With r²SCAN, we obtain for LiSbSeS (Cc, #9) a mean atoms-in-molecules (AIM) basin volume for Li of 4.3 Å³, a mean atoms-in-molecules (AIM) basin volume for Sb of 22.5 Å³, a mean atoms-in-molecules (AIM) basin volume for Se of 31.7 Å³ and a mean atoms-in-molecules (AIM) basin volume for S of 35.0 Å³.
Calculations on Ni3Al9Si (P6_3/mmc, #194) with r²SCAN yield a mean atoms-in-molecules (AIM) basin volume for Ni of 20.9 Å³, a mean atoms-in-molecules (AIM) basin volume for Al of 11.2 Å³ and a mean atoms-in-molecules (AIM) basin volume for Si of 15.9 Å³.
With r²SCAN, we obtain for MoCr5Ge2 (P-4m2) a mean atoms-in-molecules (AIM) basin volume for Mo of 14.8 Å³, a mean atoms-in-molecules (AIM) basin volume for Cr of 10.9 Å³ and a mean atoms-in-molecules (AIM) basin volume for Ge of 15.3 Å³.
With r2SCAN+U+rVV10, we obtain for K2CdMnBr6 (P2_1/c, #14) a mean atoms-in-molecules (AIM) basin volume for K of 21.2 Å³, a mean atoms-in-molecules (AIM) basin volume for Cd of 17.0 Å³, a mean atoms-in-molecules (AIM) basin volume for Mn of 12.3 Å³ and a mean atoms-in-molecules (AIM) basin volume for Br of 36.8 Å³.
With r²SCAN, we obtain for La2PtIn3 (P63/mmc) a mean atoms-in-molecules (AIM) basin volume for La of 24.4 Å³, a mean atoms-in-molecules (AIM) basin volume for Pt of 27.3 Å³ and a mean atoms-in-molecules (AIM) basin volume for In of 24.0 Å³.
Calculations on Cs3NbBr7 (Cm, #8) with r2SCAN+rVV10 yield a mean atoms-in-molecules (AIM) basin volume for Cs of 39.4 Å³, a mean atoms-in-molecules (AIM) basin volume for Nb of 13.4 Å³ and a mean atoms-in-molecules (AIM) basin volume for Br of 39.5 Å³.
With r²SCAN, we obtain for Sr2Pd3CuSn4 (P-4m2, #115) a mean atoms-in-molecules (AIM) basin volume for Sr of 19.6 Å³, a mean atoms-in-molecules (AIM) basin volume for Pd of 24.4 Å³, a mean atoms-in-molecules (AIM) basin volume for Cu of 18.2 Å³ and a mean atoms-in-molecules (AIM) basin volume for Sn of 24.9 Å³.
With r²SCAN, we obtain for YbNiIn2 (Cmcm, #63) a mean atoms-in-molecules (AIM) basin volume for Yb of 17.3 Å³, a mean atoms-in-molecules (AIM) basin volume for Ni of 17.8 Å³ and a mean atoms-in-molecules (AIM) basin volume for In of 23.9 Å³.
With r²SCAN, we obtain for β-Ni3Sb (Fm-3m, #225) a mean atoms-in-molecules (AIM) basin volume for Ni of 11.3 Å³ and a mean atoms-in-molecules (AIM) basin volume for Sb of 16.6 Å³.
Calculations on CuInZrTe3 (P2_1/m, #11) with r2SCAN+rVV10 yield a mean atoms-in-molecules (AIM) basin volume for Cu of 15.1 Å³, a mean atoms-in-molecules (AIM) basin volume for In of 28.6 Å³, a mean atoms-in-molecules (AIM) basin volume for Zr of 15.0 Å³ and a mean atoms-in-molecules (AIM) basin volume for Te of 36.9 Å³.
With r2SCAN+rVV10, we obtain for C15H15N5O2 (P-1, #2) a mean atoms-in-molecules (AIM) basin volume for C of 10.4 Å³, a mean atoms-in-molecules (AIM) basin volume for H of 6.4 Å³, a mean atoms-in-molecules (AIM) basin volume for O of 15.6 Å³ and a mean atoms-in-molecules (AIM) basin volume for N of 11.2 Å³.
Calculations on C8H9IO2 (Cmc2_1, #36) with r2SCAN+rVV10 yield a mean atoms-in-molecules (AIM) basin volume for C of 10.0 Å³, a mean atoms-in-molecules (AIM) basin volume for H of 6.6 Å³, a mean atoms-in-molecules (AIM) basin volume for O of 14.2 Å³ and a mean atoms-in-molecules (AIM) basin volume for I of 42.9 Å³.
Calculations on VOF2 (P1, #1) with r2SCAN+U yield a mean atoms-in-molecules (AIM) basin volume for V of 7.0 Å³, a mean atoms-in-molecules (AIM) basin volume for O of 14.8 Å³ and a mean atoms-in-molecules (AIM) basin volume for F of 13.8 Å³.
Calculations on Ag2Zn3Ga2 (C2/m) with r²SCAN yield a mean atoms-in-molecules (AIM) basin volume for Ag of 18.4 Å³, a mean atoms-in-molecules (AIM) basin volume for Zn of 14.3 Å³ and a mean atoms-in-molecules (AIM) basin volume for Ga of 16.5 Å³.
Calculations on AgNbWO6 (P-31c) with r²SCAN yield a mean atoms-in-molecules (AIM) basin volume for Ag of 18.1 Å³, a mean atoms-in-molecules (AIM) basin volume for Nb of 9.1 Å³, a mean atoms-in-molecules (AIM) basin volume for W of 8.7 Å³ and a mean atoms-in-molecules (AIM) basin volume for O of 13.8 Å³.
Calculations on Ca4RhAg (P4/mmm, #123) with r²SCAN yield a mean atoms-in-molecules (AIM) basin volume for Ca of 18.0 Å³, a mean atoms-in-molecules (AIM) basin volume for Rh of 52.6 Å³ and a mean atoms-in-molecules (AIM) basin volume for Ag of 53.6 Å³.
Calculations on IrZnIn2 (P6_3/mmc, #194) with r²SCAN yield a mean atoms-in-molecules (AIM) basin volume for Ir of 22.9 Å³, a mean atoms-in-molecules (AIM) basin volume for Zn of 14.2 Å³ and a mean atoms-in-molecules (AIM) basin volume for In of 18.2 Å³.
With r2SCAN+rVV10, we obtain for Ti3CTe3 (P21/m) a mean atoms-in-molecules (AIM) basin volume for Ti of 10.3 Å³, a mean atoms-in-molecules (AIM) basin volume for C of 15.2 Å³ and a mean atoms-in-molecules (AIM) basin volume for Te of 32.3 Å³.
With r2SCAN+rVV10, we obtain for HgGa2Cl8 (C2/m) a mean atoms-in-molecules (AIM) basin volume for Hg of 20.1 Å³, a mean atoms-in-molecules (AIM) basin volume for Ga of 10.9 Å³ and a mean atoms-in-molecules (AIM) basin volume for Cl of 31.4 Å³.
Calculations on V3Pd7 (C2/m, #12) with r²SCAN yield a mean atoms-in-molecules (AIM) basin volume for V of 10.4 Å³ and a mean atoms-in-molecules (AIM) basin volume for Pd of 16.4 Å³.
With r²SCAN, we obtain for Sc2Pd2Ga3Al (Cm) a mean atoms-in-molecules (AIM) basin volume for Sc of 11.7 Å³, a mean atoms-in-molecules (AIM) basin volume for Pd of 23.5 Å³, a mean atoms-in-molecules (AIM) basin volume for Ga of 18.0 Å³ and a mean atoms-in-molecules (AIM) basin volume for Al of 10.5 Å³.
Calculations on MnPd2Ag (I4/mmm) with r²SCAN yield a mean atoms-in-molecules (AIM) basin volume for Mn of 11.5 Å³, a mean atoms-in-molecules (AIM) basin volume for Pd of 17.4 Å³ and a mean atoms-in-molecules (AIM) basin volume for Ag of 15.9 Å³.
Calculations on Ti3In3Al2 (P-62m) with r²SCAN yield a mean atoms-in-molecules (AIM) basin volume for Ti of 13.2 Å³, a mean atoms-in-molecules (AIM) basin volume for In of 23.9 Å³ and a mean atoms-in-molecules (AIM) basin volume for Al of 18.7 Å³.
Calculations on cubic LaTiO3 (Pm-3m) with r2SCAN+U yield a mean atoms-in-molecules (AIM) basin volume for La of 18.5 Å³, a mean atoms-in-molecules (AIM) basin volume for Ti of 7.0 Å³ and a mean atoms-in-molecules (AIM) basin volume for O of 12.0 Å³.
With r2SCAN+rVV10, we obtain for La7BCl12 (R-3, #148) a mean atoms-in-molecules (AIM) basin volume for La of 23.4 Å³, a mean atoms-in-molecules (AIM) basin volume for B of 24.8 Å³ and a mean atoms-in-molecules (AIM) basin volume for Cl of 33.9 Å³.
With r2SCAN+U, we obtain for Tl2UI2Br4 (C2/m, #12) a mean atoms-in-molecules (AIM) basin volume for Tl of 35.5 Å³, a mean atoms-in-molecules (AIM) basin volume for U of 20.5 Å³, a mean atoms-in-molecules (AIM) basin volume for I of 50.0 Å³ and a mean atoms-in-molecules (AIM) basin volume for Br of 39.9 Å³.
Calculations on CoMnSc2O6 (P21/c) with r2SCAN+U yield a mean atoms-in-molecules (AIM) basin volume for Co of 8.5 Å³, a mean atoms-in-molecules (AIM) basin volume for Mn of 6.5 Å³, a mean atoms-in-molecules (AIM) basin volume for Sc of 8.4 Å³ and a mean atoms-in-molecules (AIM) basin volume for O of 11.4 Å³.
Calculations on TlCu2TaS4 (Ama2, #40) with r²SCAN yield a mean atoms-in-molecules (AIM) basin volume for Tl of 33.1 Å³, a mean atoms-in-molecules (AIM) basin volume for Cu of 13.6 Å³, a mean atoms-in-molecules (AIM) basin volume for Ta of 13.6 Å³ and a mean atoms-in-molecules (AIM) basin volume for S of 28.6 Å³.
Calculations on Sr2RhN2 (I4/mmm) with r²SCAN yield a mean atoms-in-molecules (AIM) basin volume for Sr of 18.0 Å³, a mean atoms-in-molecules (AIM) basin volume for Rh of 24.1 Å³ and a mean atoms-in-molecules (AIM) basin volume for N of 17.4 Å³.
With r²SCAN, we obtain for BaAgGe2 (Cmcm, #63) a mean atoms-in-molecules (AIM) basin volume for Ba of 28.0 Å³, a mean atoms-in-molecules (AIM) basin volume for Ag of 25.0 Å³ and a mean atoms-in-molecules (AIM) basin volume for Ge of 26.5 Å³.
Calculations on Sc3Pt4 (R-3) with r²SCAN yield a mean atoms-in-molecules (AIM) basin volume for Sc of 9.9 Å³ and a mean atoms-in-molecules (AIM) basin volume for Pt of 23.1 Å³.
Calculations on Y6BiAs3S2 (C2/m, #12) with r²SCAN yield a mean atoms-in-molecules (AIM) basin volume for Y of 15.9 Å³, a mean atoms-in-molecules (AIM) basin volume for Bi of 39.7 Å³, a mean atoms-in-molecules (AIM) basin volume for As of 33.6 Å³ and a mean atoms-in-molecules (AIM) basin volume for S of 30.3 Å³.